crystal & space group & functional & result \\
\hline
CoPt2Te6 & P-31m & r²SCAN+rVV10 & Co 3d orbital occupancy per atom 8.0; occupied Co 3d band centre relative to E_F -1.84 eV; Pt 5d orbital occupancy per atom 8.8; occupied Pt 5d band centre relative to E_F -4.15 eV; Te 5s orbital occupancy per atom 1.9; occupied Te 5s band centre relative to E_F -11.79 eV \\
Cs2CrBr2Cl4 & Fmmm & r²SCAN+U+rVV10 & Cs 5p orbital occupancy per atom 6.0; occupied Cs 5p band centre relative to E_F -6.03 eV; Cr 3d orbital occupancy per atom 4.5; occupied Cr 3d band centre relative to E_F -2.11 eV; Br 4p orbital occupancy per atom 5.3; occupied Br 4p band centre relative to E_F -1.30 eV \\
Cs3Gd(PO4)2 & P21 & r2SCAN & P 3p orbital occupancy per atom 1.1; VBM-referenced center of mass of the occupied P 3p partial DOS -4.47 eV; O 2p orbital occupancy per atom 5.1; VBM-referenced center of mass of the occupied O 2p partial DOS -2.19 eV \\
HfPd5In4 & P4/mmm & r2SCAN & In 5p orbital occupancy per atom 2.1; occupied In 5p band centre relative to E_F -3.75 eV \\
PuAu2Si2 & I4/mmm & r2SCAN & Pu 6d orbital occupancy per atom 2.5; occupied Pu 6d band centre relative to E_F -3.70 eV; Pu 5f orbital occupancy per atom 5.5; occupied Pu 5f band centre relative to E_F -0.87 eV; Au 5d orbital occupancy per atom 9.5; occupied Au 5d band centre relative to E_F -5.65 eV \\
CsThSe2Cl & P21/m & r²SCAN+rVV10 & Cs 5p orbital occupancy per atom 6.0; VBM-referenced center of mass of the occupied Cs 5p partial DOS -7.34 eV; Th 6d orbital occupancy per atom 2.2; Th 5f orbital occupancy per atom 0.6; VBM-referenced center of mass of the occupied Th 5f partial DOS -0.87 eV; Se 4p orbital occupancy per atom 4.7 \\
Li2Al(CO3)(PO4) & P21/m & r2SCAN & Al 3p orbital occupancy per atom 0.7; VBM-referenced center of mass of the occupied Al 3p partial DOS -5.39 eV; C 2p orbital occupancy per atom 1.4; VBM-referenced center of mass of the occupied C 2p partial DOS -5.74 eV; P 3p orbital occupancy per atom 1.1; VBM-referenced center of mass of the occupied P 3p partial DOS -5.42 eV \\
Fr3BAs2 & C2/c & r²SCAN+rVV10 & B 2p orbital occupancy per atom 2.5; As 4s orbital occupancy per atom 1.6; VBM-referenced center of mass of the occupied As 4s partial DOS -9.48 eV; As 4p orbital occupancy per atom 4.1; VBM-referenced center of mass of the occupied As 4p partial DOS -1.37 eV \\
RbTlMgF6 & Imma & r2SCAN & F 2p orbital occupancy per atom 5.7; VBM-referenced center of mass of the occupied F 2p partial DOS -1.49 eV \\
LaZr2Cu & P4mm & r2SCAN & Cu 3d orbital occupancy per atom 9.6; occupied Cu 3d band centre relative to E_F -3.41 eV \\
C8H22CeCl3O3 & P-1 & r²SCAN+rVV10 & C 2p orbital occupancy per atom 3.0; VBM-referenced center of mass of the occupied C 2p partial DOS -5.95 eV; O 2p orbital occupancy per atom 4.7; VBM-referenced center of mass of the occupied O 2p partial DOS -6.10 eV; Cl 3p orbital occupancy per atom 5.5; VBM-referenced center of mass of the occupied Cl 3p partial DOS -3.54 eV \\
Ti2MoGe2 & P4/mbm & r2SCAN & Ge 4p orbital occupancy per atom 3.0; occupied Ge 4p band centre relative to E_F -3.79 eV \\
Ba2CrTaS6 & R-3m & r2SCAN & Ba 5p orbital occupancy per atom 6.0; VBM-referenced center of mass of the occupied Ba 5p partial DOS -12.77 eV; Cr 3d orbital occupancy per atom 4.7; VBM-referenced center of mass of the occupied Cr 3d partial DOS -2.50 eV; Ta 5d orbital occupancy per atom 3.6; S 3p orbital occupancy per atom 4.9 \\
LaZn4Ge3 & P4/mmm & r2SCAN & La 5d orbital occupancy per atom 2.3; occupied La 5d band centre relative to E_F -3.40 eV; La 4f orbital occupancy per atom 0.3; occupied La 4f band centre relative to E_F -1.62 eV; Zn 3d orbital occupancy per atom 10; occupied Zn 3d band centre relative to E_F -8.16 eV \\
LaPt9In2 & R-3m & r2SCAN & La 5d orbital occupancy per atom 2.0; occupied La 5d band centre relative to E_F -3.23 eV; La 4f orbital occupancy per atom 0.2; occupied La 4f band centre relative to E_F -1.90 eV; Pt 5d orbital occupancy per atom 8.9; occupied Pt 5d band centre relative to E_F -3.19 eV \\
KMo3Se3 & P63/m & r2SCAN & K 3p orbital occupancy per atom 6.0; occupied K 3p band centre relative to E_F -15.26 eV; Mo 4d orbital occupancy per atom 5.1; occupied Mo 4d band centre relative to E_F -3.31 eV; Se 4p orbital occupancy per atom 4.6; occupied Se 4p band centre relative to E_F -4.07 eV \\